First-principles data

Ba5P4 (010) (Pnma), top layer P, then 2 Ba, from the bulk band edges by HSE06 hybrid DFT => IP 4.36 eV
YVO4 (I41/amd), (101) surface, ending in Y over 2 O, from the bulk band edges by r2SCAN meta-GGA => IP 6.02 eV
Ba2NdRuO6 (100) (C2/m), top layer O, then 2 Ba, from the bulk band edges by r2SCAN meta-GGA (remark: 4f levels left out) => IP 3.44 eV
MgCdSi2As4 (101) (I-4), top layer a half-occupied layer of As, then Mg, from the bulk band edges by r2SCAN meta-GGA => IP 4.84 eV
Mn3CrO6 (R-3), (01-12) surface, ending in O over O and Mn, from the bulk band edges by HSE06 hybrid DFT => IP 6.35 eV
Ba6Fe8S15 (I4/m), (100) surface, ending in S over half a plane of Ba, 2 S and 2 Fe, from the bulk band edges by r2SCAN meta-GGA => IP 4.16 eV
Ba5Bi3 (10-11) (P63/mcm), top layer a half-occupied layer of Ba, then Bi, Ba, BaBi, Ba, Bi, 2 Ba and Bi, from the bulk band edges by HSE06 hybrid DFT => IP 2.80 eV
CdZn4Se4S (100) (Imm2), top layer CdZn4Se4S, then CdZn4Se4S, from the bulk band edges by r2SCAN meta-GGA => IP 6.00 eV